At the r²SCAN ΔSCF on r²SCAN+rVV10 geometries level, a C atom (in C4H9O2Sb; bonded to 3 H and C; one of 2 alike) of the adsorbed product of the step O-Sb(OEt)2* + H → O-Sb(OEt)(OCHMe)* + H2 (earlier: Sb(OEt)3 binds at O-H and loses OEt as EtOH) on hydroxylated α-cristobalite SiO2(101) (single silanols, 4.9 OH/nm²) (surface concentration Γ = 0.61 nm⁻²) (remark: not checked against measurements; the product may have lower forms; less sure, as electrons probably drifted into a level that the hole pulls down) shows a core-level C 1s binding-energy shift (relative to C bonded to 3 H and C in gaseous Sb(OEt)3) of -0.24 eV and a final-state (screening) part of the C 1s shift (relative to C bonded to 3 H and C in gaseous Sb(OEt)3) of -0.55 eV.
According to HSE06 ΔSCF on r²SCAN+rVV10 geometries, a C atom (in C13H17HfO; bonded to 3 H and C; 6.1 Å above the adsorbate-free surface's top heavy atom) of the adsorbed product of the step Si-H* + Hf(MeCp)2Me(OMe) → Si-Hf(MeCp)2(OMe)* + CH4 on Si(100)-(2×1), with one H on each dimer atom (coverage 0.85 per nm²) (remark: not checked against measurements; the product may have lower forms) has a core-level C 1s binding-energy shift (relative to C bonded to 3 H and C in gaseous Hf(MeCp)2Me(OMe)) of 0.22 eV.